{"compound": "Zr(CH3O)(MeCp)(CH3) adsorbed on Al-terminated D023-ZrAl3(110)", "method": "optB88-vdW//rev-vdW-DF2", "remark": "the same calculation in rev-vdW-DF2 missed its lab check", "E_form using solid Zr and CH4, H2O and H2 gases as references [eV]": 3.66}
{"compound": "amorphous phase of In-Ga-Zn-O with 5:1:6 cation stoichiometry", "system": "Zn atom (bonded to 5 O; 3.88 Å from the defect) at an O vacancy with one H 2.6 Å away (charge -1; as H on metal; the missing O was bonded to 2 In and 2 Zn; the metals nearest to the vacant site are In at 1.6 Å, In at 1.9 Å, Zn at 2.6 Å, Zn at 2.7 Å and Zn at 2.9 Å)", "method": "LAK on r2SCAN geometries", "remark": "such values missed their lab check; a learned potential made the glass; it may ionize in a larger cell; metals trap two of the electrons, and in HSE06 such forms are almost never as stable as charge +1", "⁶⁷Zn quadrupole coupling constant (C_Q) [MHz]": -13.9}
{"compound": "cubic ZrC", "space_group": "Fm-3m, no. 225", "system": "In in solid solution, rich limits set by the pure elements or spontaneous vacancies, ignoring other compounds", "method": "PBEsol on r2SCAN geometries", "remark": "not checked against measurements", "equilibrium interstitial diffusion activation energy Q in the Zr-rich limit, measured from its lowest-energy site [eV]": 7.29, "equilibrium interstitial diffusion activation energy Q in the C-rich limit, measured from its lowest-energy site [eV]": 7.49}
{"compound": "amorphous phase of In-Ga-Zn-O with 3:2:1 cation stoichiometry", "system": "O atom (bonded to 3 In and 1 Ga; 2.86 Å from the defect) at an O vacancy holding two H (charge +2; as one H on metal and a hydroxyl; the missing O was bonded to 2 In and 1 Ga; nearest metals In at 2.0 Å, In at 2.1 Å, Ga at 2.8 Å, Ga at 3.0 Å and Ga at 3.4 Å)", "method": "LAK on r2SCAN geometries", "remark": "such values missed their lab check; a learned potential made the glass", "nuclear quadrupole coupling constant C_Q of ¹⁷O [MHz]": 3.34}
{"compound": "Al_Hf near the a-HfO2/a-Al2O3 interface", "system": "2.2 Å into the amorphous HfO2 from interface 2, at a site bonded to 6 O", "method": "HSE06", "remark": "one site in one model; a metastable level; involves a charge at which the stack's own anions bond to each other; not converged with the cell's size; this method missed its lab check; includes rebonding", "total mass-weighted displacement, +1/0 [amu^½ Å]": 11.3}
{"compound": "α-cristobalite SiO2(101) surface with 4.9 single silanol groups per nm²", "system": "band of the Si-O stretch of OH bonded to Al and Si (one mode per cell) at the reacting site after the step Al-O-H* + HfCl4 → Al-O-HfCl3* + HCl (earlier: AlMe3 monomer binds at O-H and loses Me as CH4, then H2O replaces the grafted group's Me with OH, releasing CH4 (twice)), 1.6 nm² cell", "method": "r2SCAN+rVV10", "remark": "such values missed their lab check in r2SCAN+rVV10; the product may have lower forms", "harmonic vibrational wavenumber ν̃ [cm^-1]": 847, "ω_harm (D in place of H) [cm^-1]": 815}
{"compound": "bare, unpassivated (10-10) GaN", "system": "surface N atom (bonded to 3 Ga, and to C of the adsorbate; 0.1 Å below the adsorbate-free surface's top heavy atom) beside intact adsorbed W(CO)6, coverage 1.01 per nm²", "method": "r2SCAN+rVV10", "remark": "at best metastable, as a reacted form is lower", "d_min(N–Ga) [angstrom]": 1.96, "maximum bond distance r_max(N–Ga) [angstrom]": 2.00, "surface–adsorbate N–C bond length [angstrom]": 1.38}
{"compound": "Pb substituting for Al at the Σ7 (321)[-111] symmetric tilt grain boundary in fcc Al", "system": "one Pb atom per 0.30 nm² of boundary, pulled along its normal at 0 K with the lateral lattice held, 52-site bicrystal 4.9 Å across at its narrowest with boundaries 14 Å apart, strain counted from the clean bicrystal's length", "method": "r²SCAN", "remark": "not fully relaxed", "largest inscribed sphere radius at 24% strain, with atoms treated as points [angstrom]": 3.2, "largest lateral slip between neighbouring atoms at 24% strain [angstrom]": 2.5}
{"compound": "amorphous Ta2O5 surface at a coverage of 4.7 OH per nm²", "system": "Zr atom (in C7H12NOZr; bonded to O, N and 5 C, and to O of the surface) of the adsorbed product of the step O-Zr(C5H5)(NMe2)2* + H2O → O-Zr(C5H5)(NMe2)(OH)* + HNMe2 (earlier: ZrCp(NMe2)3 binds at O-H and loses NMe2 as HNMe2), coverage 0.79 per nm²", "method": "HSE06 ΔSCF on r2SCAN+rVV10 geometries", "remark": "not checked against measurements; one small patch, and a learned potential made the glass; the surface is metastable, as it has a lower form; the product may have lower forms; less sure for a transition metal in a compound", "Zr 3d5/2 core-level shift (CLS) vs. gas-phase CpZr(NMe2)3 Zr bonded to 3 N and 5 C [eV]": 0.41}
{"compound": "Mo(110)/wz-Al0.67Sc0.33N(0001)/Mo(110) heterostructure under short-circuit conditions", "system": "8 cation planes thick, ordered alloy with zigzag chains of the rarer cation, at -1% biaxial strain, bcc Mo strained to fit the film, abrupt single-domain model", "method": "PBEsol with a finer k-mesh on r2SCAN+rVV10 geometries", "remark": "the same calculation in r2SCAN+rVV10 missed its lab check; the electrode is strained by up to 5.3%; includes any change in the interface's bonding", "change in electron Schottky barrier height on polarization reversal (P away from minus toward the electrode) [eV]": 0.07}
{"compound": "a Ga dangling bond (backed by two As and one O) with added S near the interface of Al2O3 on cation-terminated In0.5Ga0.5As(001)", "system": "0.4 Å into the In0.5Ga0.5As from interface 1, the upper cation-terminated (001) face of In0.5Ga0.5As against Al2O3", "method": "HSE06", "remark": "one site in one model; the passivant also bonds to other atoms", "integrated spin density in charge state +1 [Bohr magnetons]": 0.00, "nearest-neighbour distance of the S atom (S–Ga), q = +1 [angstrom]": 2.233, "IAO partial charge on S (charge state +1) [e]": -0.28}
{"compound": "aqueous [Ni(H2O2)(O2)(H2O)4]⁺", "system": "octahedral, quartet, ligand bound by 1 O and 1 OH, protonated at O and coordinated O; ligand, in any protonation state: peroxide", "method": "ωB97M-V/SMD//B3LYP-D4 with no outer waters", "remark": "a ligand is largely a radical, so the oxidation state is only formal", "IAO partial charge of Ni [e]": 1.37, "IAO fragment charge of the O2 ligand [e]": -0.72, "IAO fragment charge of the H2O2 ligand [e]": -0.01, "mean q_IAO per H₂O ligand [e]": 0.09, "maximum hydrogen IAO charge [e]": 0.441, "unpaired spin population on the Ni atom": 1.75}
{"compound": "cubic W", "space_group": "Pm-3n, no. 223", "system": "Zn diffusion via vacancies, on W's site, paired with a vacancy of W", "method": "r²SCAN", "net Bader charge of the Zn atom in the transition state [e]": -0.15, "local magnetic moment on Zn in the transition state [Bohr magnetons]": 0, "V_rel (saddle point) [Å^3]": -8.5, "shortest Zn–W separation in the transition-state geometry [angstrom]": 2.54}
{"compound": "third transition state in the aqueous cleavage of the B-O bond of B(OH)2-OSi(OH)3 (a cluster model of borosilicate glass) by acid hydrolysis with H3O⁺", "system": "4 further explicit waters, etchant at 1 mol/L, associative path; at this point: B-O breaks and H transfer", "method": "ωB97M-V/SMD//B3LYP-D4", "Wiberg bond index of the B–O bond to the leaving group": 0.35, "intrinsic atomic orbital (IAO) charge on the B center [e]": 0.94, "IAO charge on the leaving O [e]": -0.81}
{"compound": "hydroxyl-terminated wurtzite ZnO(0001) with bridging OH at a surface density of 5.6 nm⁻²", "system": "surface Zn atom (bonded to 4 O; 1.3 Å below the adsorbate-free surface's top heavy atom) beside the adsorbed product of the step O-H* + Sn(OMe)4 → O-Sn(OMe)3* + MeOH, coverage 0.92 per nm²", "method": "r2SCAN on r2SCAN+rVV10 geometries", "remark": "the slab has an unscreened polarization field; the product may have lower forms", "ground-state q_Bader(Zn) [e]": 1.29, "Bader atomic charge q(Zn) in the core-hole final state, hole charge counted [e]": 1.85}
{"compound": "gaseous AlH3(OH2)", "system": "name: aquatrihydridoaluminium", "method": "binary-encounter-Bethe (BEB) theory on G0W0 levels//ωB97X-D3(BJ)", "remark": "not checked against measurements", "total ionization cross section at an incident electron energy of 100 eV [Å²]": 6.64, "total ionization cross section at an incident electron energy of 200 eV [Å²]": 5.06, "total ionization cross section at an incident electron energy of 500 eV [Å²]": 2.90, "total ionization cross section at an incident electron energy of 1000 eV [Å²]": 1.74}
{"compound": "Sn on Ga's site near the interface of amorphous HfO2 on amorphous InGaZnO4", "system": "2.9 Å into the amorphous InGaZnO4 from interface 1, at a site bonded to 4 O", "method": "HSE06", "remark": "one site in one model; shallow levels aren't counted", "stable charge state across the a-InGaZnO4 band gap [e]": 1}
{"compound": "Al7BN8", "space_group": "Cm", "system": "Pt on Al's site, an ordered alloy, on the 4b site with 4 N neighbours at a mean 1.90 Å", "method": "r²SCAN", "net atomic charge of Pt from Bader analysis, defect charge state +2 [e]": 0.99, "net atomic charge of Pt from Bader analysis, defect charge state +1 [e]": 0.87, "net atomic charge of Pt from Bader analysis, defect charge state 0 [e]": 0.57, "net atomic charge of Pt from Bader analysis, defect charge state -1 [e]": 0.20, "net atomic charge of Pt from Bader analysis, defect charge state -2 [e]": -0.28, "net atomic charge of Pt from Bader analysis, defect charge state -3 [e]": -0.75}
{"compound": "CH3C(CH3)NCH adsorbed on Ni/Si-terminated NiSi(010) (axes b < a < c)", "method": "rev-vdW-DF2", "remark": "this method missed its lab check", "formation energy relative to CH4(g), NH3(g) and H2(g) [eV]": 2.86}
{"compound": "initially bare Mo(110), then modified (added S: 1.2 per nm²)", "system": "recoil ejection of MoS from the surface, kick along the outward normal to the group MoS as a whole with ligands that it shared with its neighbours, which has 10 Mo-Mo and 3 S-Mo bonds to the surface and whose Mo lies 1.66 Å below the highest atom, 0.84 nm² cell at 0 K", "method": "r2SCAN+rVV10 on r2SCAN geometries", "remark": "the same calculation in r2SCAN missed its lab check on differences between elements' cohesive energies", "ΔE for removal of neutral MoS to infinity (all atoms frozen) [eV]": 11.89}
{"compound": "bismuth- and potassium-codoped perovskite SrHfO3, 1 Bi and 1 K for Sr per 8 formula units", "system": "lowest arrangement found, stress-free, space group Pm, pseudocubic axes a ≤ b ≤ c, single domain at 0 K and fixed strain", "method": "LDA", "remark": "the same calculation in r2SCAN+rVV10 missed its lab check; the cell is polar, so this may be a frozen ferroelectric's response", "lowest eigenvalue of ε(0)": 33.0, "intermediate principal value of the static permittivity tensor": 37.4, "largest principal component of the total (electronic + ionic) static dielectric tensor": 42.9}
{"compound": "tetragonal WSi2", "space_group": "I4/mmm, no. 139", "system": "vacancy on the W sublattice (V_W)", "method": "r2SCAN + transition-state theory with r2SCAN vibrations", "remark": "this method missed its lab check on diffusion in compounds; uses lower magnetic states in which it wasn't relaxed", "lg D of the defect itself, ⊥ c, 300 °C, D in cm² s⁻¹": -54.9}
{"compound": "solid Os(C9H12)(C6H10)(CO) (C9H12 has SMILES C1=CC2CC=CC(C1)C2, C6H10 has SMILES C=C(C)C(=C)C)", "system": "molecular crystal, space group P-1, 2 formula units per primitive cell, hypothetical packing copied from the Ru analogue", "method": "PBE0-D4//rev-vdW-DF2", "remark": "the same calculation in rev-vdW-DF2 missed its lab check on differences between like compounds", "static-lattice sublimation energy [kJ mol⁻¹]": 95.5, "Δ_subH at 298 K [kJ mol⁻¹]": 91.3, "DFT-D4 dispersion term in the electronic sublimation energy [kJ mol⁻¹]": 111.7}
{"compound": "abstraction PtCl2(CO)2(g) + GeH3(g) → PtCl(CO)2(g) + GeH3Cl(g)", "method": "r2SCAN-D4//ωB97X-D3(BJ)", "remark": "the same calculation in ωB97M-V missed its lab check on activation energies; strong spin-orbit coupling is left out", "activation enthalpy at 298 K relative to the separated reactants on the doublet surface [kJ mol⁻¹]": -32.2}
{"compound": "ZrCp(NMe2)3 adsorbed on a free monolayer of WS2", "system": "coverage 0.72 per nm², intact", "method": "RPBE-D3//r2SCAN+rVV10", "remark": "not checked against measurements", "E_ad (negative values indicate attraction to the surface) [eV]": -0.87}
{"compound": "clean Ge(100)-p(2×2) surface with asymmetric dimers", "system": "C atom (bonded to 3 H and C; one of 4 alike) of intact adsorbed Si(OEt)4, coverage 0.78 per nm²", "method": "r2SCAN ΔSCF on r2SCAN+rVV10 geometries", "remark": "not checked against measurements", "shift in C 1s core-electron binding energy from that of C bonded to 3 H and C in gas-phase Si(OEt)4 [eV]": -0.50, "initial-state part of the C 1s shift (relative to C bonded to 3 H and C in gaseous Si(OEt)4) [eV]": 1.03, "final-state (screening) part of the C 1s shift (relative to C bonded to 3 H and C in gaseous Si(OEt)4) [eV]": -1.53}
{"compound": "cleavage of CH3OH* into CH2OH* and H* on the (10-15) face of ruthenium predosed with 2.4 Me-amd per square nanometre", "system": "1.69 nm² cell, Me-amd: N,N'-dimethylacetamidinate", "method": "harmonic transition-state theory on rev-vdW-DF2", "remark": "this method missed its lab check on clean surfaces' barriers", "log10 of the forward rate constant in s⁻¹ at 200 °C": 7.5, "log10 of the forward rate constant in s⁻¹ at 300 °C": 8.3, "log10 of the forward rate constant in s⁻¹ at 400 °C": 8.9, "log10 of the backward rate constant in site⁻¹ s⁻¹ at 300 °C and unit coverages": 5.9}
{"compound": "zinc blende Al0.67Sc0.33N with Mg on 4.17% of the cation sites and Si on 4.17% of the cation sites", "system": "stress-free, one quasi-random Al28Sc16Si2Mg2N48 cell", "method": "r2SCAN+rVV10", "effective coordination of Al atoms": 4.0, "mean bond length around Al [angstrom]": 1.910, "effective coordination of Sc atoms": 4.0, "mean bond length around Sc [angstrom]": 2.070, "effective coordination of Mg atoms": 4.0, "mean bond length around Mg [angstrom]": 2.063}
{"compound": "cubic InP", "space_group": "F-43m, no. 216", "system": "N–Si complex (N_P–Si_In), charge +1, C3v symmetry, local vibrational mode: the 2nd highest of 6, 2-fold degenerate", "method": "r²SCAN", "isotopic shift Δν in the harmonic approximation (³⁰Si relative to ²⁸Si at the Si atom of the defect) [cm^-1]": -6.0, "ν_harm(¹⁵N) − ν_harm(¹⁴N) for isotopic substitution of the defect N [cm^-1]": -5.1}
{"compound": "monoclinic HfO2", "system": "Si–W complex (Si_Hf–W_Hf), charge -2, spin 1, about C1 symmetry, nucleus: Hf with 7 O at 2.07 to 2.22 Å, 3.16 Å from the atom with the most spin", "method": "HSE06", "remark": "may be spin-contaminated", "atomic spin population (Voronoi partitioning) [electrons]": 0.001, "integrated s spin density inside the atomic PAW sphere [electrons]": 0.001, "atomic d spin population ρ_d (PAW sphere) [electrons]": -0.001}
{"compound": "the reaction IrCl(CO)3* → Ir(CO)3* + Cl* on Si-terminated IrSi(011) (axes b < a < c) precovered with 10.2 H per nm²", "system": "1.57 nm² cell", "method": "rev-vdW-DF2", "remark": "the layer rearranges into a higher form than its reference, and a lower one may exist", "r(Ir···Cl) of the scissile bond in the transition structure [angstrom]": 3.00, "abs(ν_imag) at the TS, rigid slab [cm^-1]": 47, "total net Bader charge of the adsorbed species in the TS geometry [e]": -1.41, "zero-point energy correction to the forward activation energy [eV]": 0.01}
{"compound": "single Na adatom on one-layer MoSe2", "method": "transition-state theory on HSE06//r2SCAN+rVV10 with r2SCAN+rVV10's prefactor", "remark": "the same calculation in r2SCAN+rVV10 missed its lab check on barriers; only a scale, as the barrier is under 3 kT", "single-path hopping rate in the most favorable direction at 250 °C [s⁻¹]": 1.9e+11, "single-path hopping rate in the most favorable direction at 400 °C [s⁻¹]": 3.4e+11}